Task: estimate the r2SCAN result for La₂Cu₃Ga in #69.
Answer: 5d-projected local density of states at the Fermi level per eV per lanthanum atom 1.09, 4f-projected local density of states at the Fermi level per eV per lanthanum atom 0.13, 3d-projected local density of states at the Fermi level per eV per copper atom 0.12, 4s-projected local density of states at the Fermi level per eV per gallium atom 0.036 and 4p-projected local density of states at the Fermi level per eV per gallium atom 1.58

Q: What does r2SCAN give for YZr2Nb in P4/mmm?
A: The 4d-projected local density of states at the Fermi level per eV per yttrium atom is 1.12, the 4d-projected local density of states at the Fermi level per eV per zirconium atom is 1.04 and the 4d-projected local density of states at the Fermi level per eV per niobium atom is 0.94.

Task: estimate the r2SCAN result for Ca₄Zn in #114.
Answer: 3d-projected local density of states at the Fermi level per eV per calcium atom 0.63 and 3d-projected local density of states at the Fermi level per eV per zinc atom 0.005

Q: What does r2SCAN give for Ca₃La₂Rh₂ in #12?
A: The 3d-projected local density of states at the Fermi level per eV per calcium atom is 0.31, the 5d-projected local density of states at the Fermi level per eV per lanthanum atom is 0.60, the 4f-projected local density of states at the Fermi level per eV per lanthanum atom is 0.037 and the 4d-projected local density of states at the Fermi level per eV per rhodium atom is 0.13.

Q: What does r2SCAN give for LaCuZnAl2 in Imm2?
A: The 5d-projected local density of states at the Fermi level per eV per lanthanum atom is 0.93, the 4f-projected local density of states at the Fermi level per eV per lanthanum atom is 0.074, the 3d-projected local density of states at the Fermi level per eV per copper atom is 0.096, the 3d-projected local density of states at the Fermi level per eV per zinc atom is 0.011 and the 3p-projected local density of states at the Fermi level per eV per aluminum atom is 0.33.

Task: estimate the r2SCAN result for MnNiAu in #44.
Answer: 3d-projected local density of states at the Fermi level per eV per manganese atom 0.21, 3d-projected local density of states at the Fermi level per eV per nickel atom 0.36 and 5d-projected local density of states at the Fermi level per eV per gold atom 0.053

Q: What does r2SCAN give for Y₄ScPd₅ in #123?
A: The 4d-projected local density of states at the Fermi level per eV per yttrium atom is 0.67, the 3d-projected local density of states at the Fermi level per eV per scandium atom is 0.77 and the 4d-projected local density of states at the Fermi level per eV per palladium atom is 0.18.

Q: What does r2SCAN give for Ca₃Au₂Zn in #62?
A: The 3d-projected local density of states at the Fermi level per eV per calcium atom is 0.52, the 5d-projected local density of states at the Fermi level per eV per gold atom is 0.047 and the 3d-projected local density of states at the Fermi level per eV per zinc atom is 0.006.